DFT results

Compound & Space group & System & Method & Remark & Result & experiment \\
\hline
YCoSn & Pnma & (100) surface, 14.4 Å film & LDA & - & electronic DOS in a window of about ±0.2 eV centered on the Fermi energy 0.783 states/eV per atom & - \\
tetragonal Nb$_{7}$BaO$_{9}$ & P4/mmm & - & N12 & - & electronic DOS in a window of about ±0.4 eV centered on the Fermi energy 0.286 states/eV per atom & - \\
Co2PtTe6 & P-31m & - & PET-OMat-S (machine-learned potential) & - & elastic constant C$_{44}$ 14.78 GPa; VRH Poisson's ratio 0.307; polycrystalline longitudinal sound velocity 2.926 km s⁻¹; speed of sound (shear waves, polycrystal) 1.543 km s⁻¹; θ$_{D}$^el 177.7 K & - \\
Mo2Se3Te & R3m & neutral Mo vacancy (next to 6 Se), 24-atom cell, from the pure elements & r²SCAN+rVV10 & - & defect formation energy 5.41 eV & - \\
trigonal In$_{6}$N$_{3}$PAs$_{2}$ & P31m & - & r2SCAN & - & computed band-gap energy 0.00 eV & - \\
monoclinic GaLa$_{3}$O & C2/m & (1 1 0) facet, 12.4 Å thick film & PBEsol & - & electronic DOS in a window of about ±0.2 eV centered on the Fermi energy 0.932 states/eV per atom & - \\
NaAgN2O4 & Fdd2 & (100) surface, 5.8 Å film & PBEsol & doubtful: the cells may differ in a second way, such as a distortion that only some of them made, so their differences needn't come from the stated change & vertical distance between the film's topmost and bottommost nuclei 5.635 angstrom; shortest interatomic contact 1.253 angstrom & - \\
orthorhombic Bi$_{2}$Co$_{2}$TaSc & Pmn2$_{1}$ & (1 0 0) facet, 6.4 Å thick film & HSE06 & doubtful: it includes the strain energy of another functional's geometry & surface energy γ 1.61 J/m² & - \\
tetragonal Ga$_{3}$Au$_{4}$La$_{2}$Sb & P$\bar{4}$m2 & point defect Ga$_\text{i}^{×}$, 30-atom host supercell & HSEsol & - & electronic DOS in a window of about ±0.4 eV centered on the Fermi energy 0.368 states/eV per atom & - \\
monoclinic ordered K$_{0.4}$Li$_{0.6}$I & C2/m & point defect Vac$_\text{K}^{×}$, 30-atom cell, μ$_{i}$ = μ$_{i}$(pure element) & SOGGA & doubtful: it includes the strain energy of another functional's geometry & defect formation energy 3.97 eV & - \\
orthorhombic silver gallium selenide & Pna2$_{1}$ & - & HSE06 & - & ΔH$_{f}$ -0.58 eV per atom & AgGaSe2 (I-42d): formation enthalpy -239.4 kJ/mol, or -0.6203 eV/atom (298 K, EMF) \\
orthorhombic potassium trifluoroargentate(II) & Pnma & (1 0 0) facet, 6.2 Å thick film & r²SCAN+rVV10 & - & electronic DOS in a window of about ±0.2 eV centered on the Fermi energy 0.202 states/eV per atom & - \\
TiAlNb2C4 & C2/m & (010) surface, 6.2 Å film & r²SCAN+SOC & - & electronic DOS in a window of about ±0.2 eV centered on the Fermi energy 0.329 states/eV per atom & - \\
cubic W$_{5}$Nb$_{11}$ & Pm$\bar{3}$m & point defect Vac$_\text{W}^{×}$ (site 2 of 3), W-rich limit, 32-atom supercell & HSE06 & doubtful: it includes the strain energy of another functional's geometry & defect formation energy 3.66 eV & - \\
rhombohedral NiPt$_{2}$Co & R$\bar{3}$m & (11$\bar{2}$0) facet, 6.7 Å thick film & HSE06 & - & computed band-gap energy 0.00 eV & - \\
SiSbTe3 & No. 148 & - & optPBE-vdW & - & electron effective mass 0.12 mₑ & - \\